Calculated properties

1. 1 ML H(fcc)/Ru(0001), N atom (in NH; bonded to H, and to 3 Ru of the surface) of reacted atomic N (turned into NH (with H from the slab, on Ru)), adsorption density 0.99 nm⁻²: PBEsol ΔSCF on r2SCAN+rVV10 geometries (remark: not checked against measurements; other products may be lower) nitrogen 1s core-electron binding energy shift (ΔCEBE) from N bonded to 3 H in gaseous NH3, after addition of the work function of the surface without adsorbate -2.75 eV
2. InGaZnO4 (indium gallium zinc oxide) (P2/m, no. 10), Ga-site Sb, cation-ordered cell, M = 1 μB at charge +1, M = 0 μB at charge 0: DFT-HSE06 (remark: one charge is never the lowest (negative U)) (0/+1) defect level above the top of the valence band 2.50 eV, (0/+1) defect level below the bottom of the conduction band 0.52 eV